Simulation summary

Q: What does r2SCAN meta-GGA give for Pt$_7$RhO$_{15}$F(0001) surface (P3$_1$) (remark: may be polar)?
A: The surface energy γ is 1.47 J m⁻².

Task: estimate the r2SCAN+rVV10 result for Cs$_2$AgH$_2$I$_2$F$_3$(131) surface (C2).
Answer: surface energy γ 0.23 J m⁻²

Q: What does r2SCAN meta-GGA give for InGaTeO$_6$(0001) surface (P$\bar{3}$1c) (remark: may be polar)?
A: The surface energy γ is 2.44 J m⁻².

Task: estimate the r2SCAN meta-GGA result for ZrCoBi(110) surface (F$\bar{4}$3m) (ISPIN = 1).
Answer: surface energy γ 1.58 J m⁻²

Q: What does r2SCAN meta-GGA give for the (100) surface of Zn2Ti3Ta2O13 (P-1)?
A: The surface energy γ is 1.11 J m⁻².

Q: What does r2SCAN+rVV10 give for the (100) surface of Cs2K2Sr2Ti3Ta2O14F2 (Fmm2)?
A: The surface energy γ is 0.18 J m⁻².

Q: What does r2SCAN+rVV10 give for tin telluride(100) surface (Pm$\bar{3}$m) (remark: perhaps lowered by a distortion)?
A: The surface energy γ is 0.14 J m⁻².

Task: estimate the r2SCAN meta-GGA result for the (0001) surface of Cu3TaSeS3 (R3m) (remark: may be polar).
Answer: surface energy γ 0.71 J m⁻²